[HSE06 (partly with r²SCAN force constants) + T-matrix and Boltzmann transport] monoclinic HfO2 in P21/c, interstitial P, charge +3, no free-carrier scattering, 1e20 defects/cm³, averaged over directions (remark: the same calculation in r2SCAN missed its lab check on dopants that give free carriers; the defect's scattering is probably a little low; the host's anharmonic force constants fit less well than usual): lattice thermal conductivity κ_L at 200 K = 13.6 W m⁻¹ K⁻¹, lattice thermal conductivity κ_L at 400 K = 7.62 W m⁻¹ K⁻¹, lattice thermal conductivity κ_L at 600 K = 5.50 W m⁻¹ K⁻¹
[PBEsol (partly with r²SCAN force constants) + T-matrix and Boltzmann transport] zinc-blende InAs, Ni_{In}, neutral defect with 3 unpaired electrons, concentration 1 × 10²⁰ cm⁻³ (remark: the same calculation in r2SCAN missed its lab check; leaves out scattering by the defect's spin or reorientation; the change in the bonds probably reaches beyond the atoms calculated; from a small supercell, whose images affect the defect strongly; the host's gap nearly or wholly closes in this functional; sensitive to a small gap between the defect's levels): lattice thermal conductivity κ_L at 200 K = 19.7 W m⁻¹ K⁻¹, lattice thermal conductivity κ_L at 400 K = 10.3 W m⁻¹ K⁻¹, lattice thermal conductivity κ_L at 600 K = 6.75 W m⁻¹ K⁻¹
[r²SCAN + T-matrix and Boltzmann transport] alpha-Ga₂O₃, W_{Ga}, q = +3, defect density 1×10²⁰ cm⁻³, without phonon-carrier scattering, orientational average (remark: this method missed its lab check on dopants that give free carriers; the defect's scattering is probably a little low): lattice thermal conductivity κ_L at 200 K = 18.3 W m⁻¹ K⁻¹, lattice thermal conductivity κ_L at 400 K = 9.48 W m⁻¹ K⁻¹, lattice thermal conductivity κ_L at 600 K = 6.58 W m⁻¹ K⁻¹
[r²SCAN + T-matrix and Boltzmann transport] C in Fd-3m, Ca on C's site, neutral, 1e20 defects/cm³ (remark: this method missed its lab check; rough, as its electronic state depends on the k-points; sensitive to a small gap between the defect's levels): lattice thermal conductivity κ_L at 200 K = 881 W m⁻¹ K⁻¹, lattice thermal conductivity κ_L at 400 K = 410 W m⁻¹ K⁻¹, lattice thermal conductivity κ_L at 600 K = 356 W m⁻¹ K⁻¹
[HSE06 (partly with r²SCAN force constants) + T-matrix and Boltzmann transport] c-BAs, Coᵢ, defect charge +1, spin moment 2 μ_B, concentration 1·10²⁰ cm⁻³, neglecting scattering by free electrons and holes (remark: the same calculation in r2SCAN missed its lab check on dopants that give free carriers; leaves out scattering by the defect's spin or reorientation; from a small supercell, whose images affect the defect strongly): lattice thermal conductivity κ_L at 200 K = 226 W m⁻¹ K⁻¹, lattice thermal conductivity κ_L at 400 K = 129 W m⁻¹ K⁻¹, lattice thermal conductivity κ_L at 600 K = 101 W m⁻¹ K⁻¹